Simulation summary

Task: estimate the DFT-PBEsol result for silicon as a solute on the (0001) face of hexagonal elemental ruthenium (P6₃/mmc, hexagonal) (close-packed B step with a triangular microfacet, on unreconstructed stepped (011̄9) with terraces averaging 10.5 Å wide between alternating A- and B-type steps, one Si atom every 8.1 Å along the step direction, adsorbed in a terrace fcc hollow) (remark: not checked against measurements; on a coarse k-mesh).
Answer: site energy referenced to the most favourable on-terrace adatom site 0.32 eV

Q: What does DFT-PBEsol give for the solute Mn on the (111) surface of Cu (Fm-3m) (unreconstructed, with the B step (close-packed, with a triangular microfacet), on the vicinal (332) surface with terraces 11.7 Å wide, one Mn per 7.6 Å of step, with Mn as an adatom on the terrace, in an fcc hollow) (remark: not checked against measurements; on a coarse k-mesh)?
A: The site energy referenced to the most favourable on-terrace adatom site is 0.03 eV.

Q: What does DFT-PBEsol give for indium as a solute on the (111) face of cubic palladium (Fm3̄m, cubic) (In adsorbed at a terrace fcc site, one atom every 8.2 Å along the step direction, unreconstructed stepped (332) surface with 12.7 Å wide terraces separated by close-packed, {111}-microfaceted B steps) (remark: not checked against measurements; on a coarse k-mesh)?
A: The site energy referenced to the most favourable on-terrace adatom site is 0.03 eV.

Task: estimate the DFT-PBEsol result for cadmium as a solute on the (111) face of cubic nickel (Fm3̄m, cubic) ((557) vicinal, no reconstruction, ⟨110⟩/{100} steps, terrace width 12.0 Å, Cd terrace adatom (hcp hollow), Cd–Cd separation 7.3 Å along the step direction) (remark: not checked against measurements; on a coarse k-mesh).
Answer: site energy referenced to the most favourable on-terrace adatom site 0.01 eV